Simulation summary

Q: What does rev-vdW-DF2 give for a 0°-aligned MoS₂ bilayer undergoing interlayer slip from AbA-BcB to AbA-CaC stacking (under a vertical pressure of 1 GPa, sites lettered from the bottom, anions in capitals) (remark: not checked against measurements; this method probably binds layers somewhat too strongly)?
A: The sliding energy barrier is 22.40 meV per unit cell and the sliding energy barrier per unit area is 2.585 meV Å⁻².

Task: estimate the LDA result for a bilayer of α-In2Se3-type Al2Se3 (fourfold side up) on α-In2Se3-type Al2Se3 (fourfold side down) sliding from AbBcA BcAaB to AbBcA CaBbC stacking (sites lettered from the bottom, anions in capitals) (remark: not checked against measurements; a change to the β form may be easier than sliding).
Answer: sliding barrier (out of AbBcA BcAaB stacking) 19.24 meV per unit cell, sliding barrier per area (out of AbBcA BcAaB stacking) 1.613 meV/Å² and sliding barrier (out of AbBcA CaBbC stacking) 9.37 meV per unit cell

Task: estimate the rev-vdW-DF2 result for two WSSe layers sliding from AbA BcB to AbA CaC stacking, the top one S-W-Se and the bottom one Se-W-S from below (under a vertical pressure of 8 GPa, sites lettered from the bottom, anions in capitals) (remark: not checked against measurements; sensitive to the choice of valence shells).
Answer: sliding energy barrier 61.43 meV per unit cell, sliding energy barrier per unit area 6.784 meV Å⁻² and maximum lateral force per unit area during interlayer sliding 1814 MPa